WC run on Hf2ZrCAs (space group #160) finished: average DOS within approximately ±0.2 eV of the Fermi level = 0.594 states/eV per atom
WC run on Zn3SSeTe (space group #156) finished: calculated energy gap = 0.31 eV
DFT (PBEsol) run on Zn3InAlO6 (space group #160), at 3 GPa finished: length of lattice vector a = 3.276 Å, lattice constant c = 41.44 Å, ρ = 5.612 g/cm³, average nearest-neighbor distance ⟨dNN⟩ = 1.963 Å, min. In–1NN distance = 1.918 Å, maximum first-shell In–neighbour separation r_max = 1.918 Å
DFT (PBE) run on L12-ordered Fe3Pt, at 12 GPa finished: average DOS within approximately ±0.2 eV of the Fermi level = 1.103 states/eV per atom, spin polarisation of the electronic states near the Fermi level = -40.57 %, largest local magnetic moment (spin contribution) = 2.604 μ_B; vs expt.: Fe3Pt (Cu3Au type, Pm-3m) at ambient pressure: ordered moment = 2.7 μB (for Fe, 4.2 K, atomically ordered)